Calculated properties

compound	case	method	remark	result
substitutional Co on Al sites at the RuAl(110)/O-terminated α-quartz SiO2(0001) coincidence interface	substitution at the most compressed Al site, coverage one solute per 1.26 nm², 10 and 6 surface cells matched, relative rotation 0°, SiO2 strained 1.1% and -1%	DFT-r2SCAN	not checked against measurements; an idealized interface, with no sites tried inside the SiO2; the partner has distorted; the host has moments that may be an artifact; the interface was relaxed in a higher electronic state	energy of the segregated solute minus that of the solute on a substitutional site in bulk RuAl 0.56 eV
Ni on an Al site at the Σ9 (221)[1-10] symmetric tilt grain boundary of CsCl-structured RuAl	solute on the Al site 2.6 Å away from the interface plane, boundary area of 0.80 nm² per solute atom	DFT-r2SCAN	not checked against measurements	energy of the segregated solute minus that of the solute on a substitutional site in bulk RuAl -0.10 eV
W replacing Al at the coincidence heterointerface of RuAl(110) and the N-terminated (111) face of TiN	one impurity atom per 1.64 nm², near-coincidence match of 13:21 surface cells, in-plane rotation 11.3°, misfit accommodated by straining TiN 1.7% and -1.2%	DFT-PBEsol	not checked against measurements; an idealized interface, with no sites tried inside the TiN	ΔE_seg for the lowest-energy segregation site, bulk RuAl substitutional reference (negative = attractive) 0.04 eV
Ni substituting for Ru at the coincidence interface of RuAl(110) with Ta-terminated WC-type TaN(0001)	one solute atom per 1.51 nm², matched at 6:10 surface cells, rotated by 24.7°, TaN strained by 1.6% and -0.5%	RPBE	not checked against measurements; an idealized interface, with no sites tried inside the TaN	ΔE_seg for the lowest-energy segregation site, bulk RuAl substitutional reference (negative = attractive) 0.02 eV
Ti substituting for Ru at the coincidence interface of RuAl(110) with Si-terminated 3C-SiC(111)	substituting on the most open Ru site, one solute atom per 1.64 nm², matched at 13:20 surface cells, rotated by 16.1°, SiC strained by 0.8% and -1.3%	DFT-r2SCAN	not checked against measurements; an idealized interface, with no sites tried inside the SiC; the host has moments that may be an artifact	energy of the segregated solute minus that of the solute on a substitutional site in bulk RuAl -0.06 eV
substitutional Mn on the Ru site at the RuAl(110)/Ti(0001) coincidence interface	solute on the most compressed Ru position, 1 solute per 1.26 nm² of interface area, 10:18 surface unit-cell matching, 5.3° relative rotation, Ti strains -2.2% and -4.2%	DFT-r2SCAN	not checked against measurements; an idealized interface, with no sites tried inside the Ti	energy of the segregated solute minus that of the solute on a substitutional site in bulk RuAl 0.19 eV